With PBE0@PBE, we obtain for a neutral O vacancy (V_O) (site 2 of 4) in monoclinic LaAlTa₂O₈ (C2) (36 atoms/cell) a calculated widest gap near the Fermi level of 3.502 eV and a calculated gap between filled and empty levels of 2.644 eV.
Calculations on Ce substituting for Si (site 2 of 2) in GeSi2N4 (Cc) (1 in 8) with HSEsol yield a calculated widest gap near the Fermi level of 2.637 eV and a calculated gap between filled and empty levels of 2.637 eV.
Calculations on a S dopant on an I site (S_I) in tetragonal ordered RbBr₀.₅I₀.₅ (P4/mmm) (1 out of 8) with PBEsol yield a calculated widest gap near the Fermi level of 3.441 eV and a calculated gap between filled and empty levels of 0.000 eV.
Calculations on orthorhombic MgGeCS (Pmm2) with PBE0@PBE yield a calculated widest gap near the Fermi level of 1.851 eV and a calculated gap between filled and empty levels of 1.851 eV.
With HSE06@PBE, we obtain for a neutral S vacancy (site 1 of 6) in InSb3S6 (Cm) (30-atom cell) (remark: doubtful: the step to a band edge, which was taken from another method's bands, may not hold here) a calculated widest gap near the Fermi level of 0.546 eV and a calculated gap between filled and empty levels of 0.546 eV.
Calculations on Cd5MgS2Se4 (P3m1) with r2SCAN yield a calculated widest gap near the Fermi level of 1.352 eV and a calculated gap between filled and empty levels of 1.352 eV.
With HSE06, we obtain for Hf substituting for Sn (site 2 of 3) in SnWO5 (Cm) (1 in 6) a calculated widest gap near the Fermi level of 3.543 eV and a calculated gap between filled and empty levels of 3.543 eV.
With HSE06, we obtain for a neutral In vacancy (V_In) (site 2 of 3) in triclinic ordered In₀.₅Al₀.₅As (P1) (24 atoms/cell) a calculated widest gap near the Fermi level of 1.029 eV and a calculated gap between filled and empty levels of 0.000 eV.
Calculations on a neutral Se vacancy (V_Se) (site 3 of 3) in triclinic Sb₄SSe₃Te₂ (P1) (30 atoms/cell) with rev-vdW-DF2 yield a calculated widest gap near the Fermi level of 0.485 eV and a calculated gap between filled and empty levels of 0.485 eV.
With revPBE+D3(BJ), we obtain for a S dopant on a N site (S_N) (next to 3 Ge) in tetragonal ordered Ge₂.₅Si₀.₅N₄ (I-4) (12.5% S substitution) a calculated widest gap near the Fermi level of 0.691 eV and a calculated gap between filled and empty levels of 0.000 eV.
With HSEsol, we obtain for monoclinic AlB₅As₆ (Pm) a calculated widest gap near the Fermi level of 1.171 eV and a calculated gap between filled and empty levels of 1.171 eV.
Calculations on Cl substituting for S (site 1 of 4) in InGa3S4 (P3m1) (2.78% Cl) with HSEsol yield a calculated widest gap near the Fermi level of 1.733 eV and a largest spin moment on one atom of 0.047 μB.
With r2SCAN, we obtain for triclinic Li₅CuNb₂S₈ (P1) (small pair separation) a calculated widest gap near the Fermi level of 2.267 eV and a calculated gap between filled and empty levels of 2.267 eV.
Calculations on a neutral Ge vacancy (V_Ge) in monoclinic GeSi₂O₆ (C2) (36 atoms/cell) with LDA yield a calculated widest gap near the Fermi level of 3.343 eV and a calculated gap between filled and empty levels of 0.262 eV.
Calculations on a N dopant on an O site (N_O) (site 4 of 4) in orthorhombic ZnSiO₃ (Imm2) (16.7% N substitution) with r2SCAN yield a calculated widest gap near the Fermi level of 1.593 eV and a calculated gap between filled and empty levels of 0.894 eV.
Calculations on a Mg dopant on an Al site (Mg_Al) (site 1 of 2) in monoclinic GaAl₂B₂N₅ (Cm) (25% Mg substitution) with PW91 yield a calculated widest gap near the Fermi level of 3.068 eV and a calculated gap between filled and empty levels of 0.000 eV.